* V5Pt4Ni (P4/mmm): HSE06 (remark: doubtful: it includes the strain energy of another functional's geometry) E_f -0.53 eV per atom
* SiGe2Sb3Te9 (Cm): r²SCAN+rVV10 (remark: doubtful: it includes the strain energy of another functional's geometry) E_f -0.04 eV per atom
* CoNi2Cu (R-3m): HSE06 (remark: doubtful: it includes the strain energy of another functional's geometry) E_f 0.03 eV per atom
* ordered MoS1.5Te0.5 (P2/m), sheet, thickness 1 layer: PET-OMat-S+D3(BJ) (machine-learned potential) E_f -0.72 eV per atom
* YF3 (yttrium fluoride) (P-3c1): LDA (remark: doubtful: it includes the strain energy of another functional's geometry) E_f -4.43 eV per atom; vs expt.: YF3 (Pnma): formation enthalpy = -1718.8 kJ/mol (298 K)
* Pt8CuAg3Ga4 (Immm): SG4 (remark: doubtful: it includes the strain energy of another functional's geometry) E_f -0.38 eV per atom
* NbNi4Al5 (P4/mmm): MS0 (remark: doubtful: it includes the strain energy of another functional's geometry) E_f -0.64 eV per atom
* Ta3Nb4C3N4 (P3m1): r2SCAN E_f -0.93 eV per atom